Computed values

Within SOGGA, CaMgAgGaSe₄ (I-4) is found to have a mean atomic volume of 27 Å3/atom.
Within r²SCAN, the (101) surface of Zr4CoGa (P4/mcc) (6.2 Å film) is found to have a work function of 3.7 eV.
Ta₄CS₅ (C2/m) was studied in r²SCAN, where its unit-cell edge length a equals 15.28 Å, its b equals 3.371 Å, its c-axis length equals 6.905 Å, its crystallographic density Dx equals 8.606 g/cc, its average nearest-neighbor distance equals 2.322 Å and its conventional-cell β equals 103.4 deg.
Mg₂LaSi₂ (I4/mmm) was studied in LAK, where its mean density of states in a window of roughly ±0.4 eV centred on EF equals 0.396 states/eV per atom.
A (110) thin film of SrLa₄Ag₅ (thickness ≈ 8 Å, Au substituted for the outermost Ag) was studied in HSE06, where its computed E_gap equals 0.0 eV.
The (0 0 1) facet of V₃Cr₂ (I4/mmm) (thickness t = 21.8 Å) was studied in r²SCAN, where its average nearest-neighbor distance equals 2.470 Å, its slab thickness between the outermost nuclei equals 20.05 Å and its shortest interatomic distance equals 2.407 Å.
ZrNb₅Mo₁₀ (Imma) (middle one of the dopant pairs) was studied in PBEsol, where its mean density of states in a window of roughly ±0.4 eV centred on EF equals 0.618 states/eV per atom and its pair interaction energy (negative = attractive) equals 0.013 eV.
The (11-20) facet of ordered Cs₀.₅Rb₀.₅YSe₂ (P-6m2) (thickness t = 10.4 Å) was studied in r²SCAN, where its CBM depth below vacuum equals 2.1 eV.
Within vdW-DF2, a neutral O vacancy (VO) (next to 3 Sc and 1 Zn) in ordered Sc₂Cd₀.₅Zn₀.₅O₄ (F-43m) (28-atom host supercell, chemical potentials taken from the elemental phases) is found to have a defect formation enthalpy ΔHf of 5.7 eV.
Within r²SCAN, a Ba substitutional on La (BaLa) in rhombohedral LaCuO₃ (1/8 substitution) is found to have a unit-cell edge length a of 5.475 Å, a c-axis length of 13.27 Å, a mean dopant–neighbour distance over the 9 closest atoms of 2.780 Å and a relative variation of the volume per atom of 0.349 %.
Within r²SCAN, the (11-20) facet of CaYS₂ (P6₃/mmc) (thickness t = 3.9 Å) is found to have a surface energy σ of 0.9 J/m^2.
Ni₃AgCu₂Sn₂ (Pm) was studied in PBEsol+DMFT, where its largest screened d-shell local moment in the paramagnetic phase equals 0.072 μ_B, its maximum equal-time d-shell moment equals 0.954 μ_B and its quasiparticle mass enhancement equals 1.287.
The (0 0 1) facet of ZrCoGe (Pnma) (thickness t = 14.3 Å) was studied in r²SCAN, where its average nearest-neighbor distance equals 2.483 Å, its slab thickness between the outermost nuclei equals 13.01 Å and its shortest interatomic distance equals 2.302 Å.
The (1 0 0) facet of CuAl2-type Ta₂Ni (I4/mcm) (thickness t = 9.2 Å) was studied in SevenNet-l3i5 (machine-learned potential), where its surface energy σ equals 2.2 J/m^2.
A Ga substitutional on Ge (GaGe) in NiIn₂GeO₆ (R3) (1/4 substitution) was studied in HSE06 (remark: doubtful: it includes the strain energy of another functional's geometry), where its ΔE_sub equals 1.7 eV.
The (1 0 0) facet of NaBGeO₄ (I-4) (thickness t = 12.1 Å) was studied in PBEsol, where its CBM depth below vacuum equals 4.3 eV.